formula  space group  case  theory  remark  quadrupole coupling eQVzz/h of ¹⁷O [MHz]  net spin on the atom (in its Voronoi cell) [electrons]
beta-Ga2O3  C2/m  N on O's site next to a vacancy of Ga, charge +3, spin 1/2, on the Ga site with 4 O at a mean 1.84 Å and the O site with 3 Ga at a mean 1.91 Å, about Cs symmetry, nucleus: O with 1 N at 1.32 Å, 1.32 Å from the atom with the most spin  r2SCAN on HSE06 geometries  -  -14.4  0.146
bixbyite In2O3  Ia-3  Li_In center, charge -1, spin 1/2, on the In site with 6 O at a mean 2.19 Å, about C1 symmetry, nucleus: O with 3 In at 2.17 to 2.28 Å, with the most spin  r2SCAN on HSE06 geometries  this charge is never the stable one  -11.0  0.749
monoclinic HfO2  P21/c  Mo_Hf center, charge 0, spin 1, about C1 symmetry, nucleus: O with 3 Hf at 2.16 to 2.24 Å and 1 Mo at 2.19 Å, 2.19 Å from the atom with the most spin  r2SCAN on HSE06 geometries  -  -1.73  0.022
hexagonal La2O3  -  V_O-V_O, charge +1, spin 1/2, on the O site with 6 La at a mean 2.73 Å and the O site with 4 La at a mean 2.39 Å, about Cs symmetry, nucleus: O with 6 La at 2.59 to 2.82 Å, 2.59 Å from the atom with the most spin  r2SCAN on HSE06 geometries  -  0.49  0.007